Computed values

crystal; space group; theory; volume-normalized absorption cross section of a small nanosphere in water (400–700 nm) [μm²/μm³]; volume-normalized absorption cross section of a small nanosphere in water (700–1350 nm) [μm²/μm³]
PrMgSn; I4/mmm; DFT (r2SCAN); 14; 6.8
La2RhGe3; P6/mmm; DFT (r2SCAN); 15; 5.4
BaRh; Cmcm; DFT (r2SCAN); 13; 4.3
Mn2Al; Cmcm; DFT (r2SCAN); 16; 6.2
Mg4PdAl; I422; DFT (r2SCAN); 15; 2.4
BaCu2Zn2; C2/c; DFT (r2SCAN); 26; 5.6
YAg3Zn; P2_1/m; DFT (r2SCAN); 22; 3.0
CaPd2; P6_3/mmc; DFT (r2SCAN); 18; 5.1
SrGa3Al4; P4/mmm; DFT (r2SCAN); 8.1; 2.6
A15 Mo3Sn; -; DFT (r2SCAN); 9.0; 4.4
Ca8As5Se; I-4; r²SCAN+rVV10; 3.8; 5.1
RbPtP; P-6m2; r²SCAN+rVV10; 35; 4.3
Y3Mg3Pd2Ag; P-62m; DFT (r2SCAN); 24; 5.7
SnIrTe4; C2/m; r²SCAN+rVV10; 14; 4.2
La2NiCu3Sn4; P-4m2; DFT (r2SCAN); 18; 6.7
Pd8AsTe2; C2/m; DFT (r2SCAN); 18; 5.4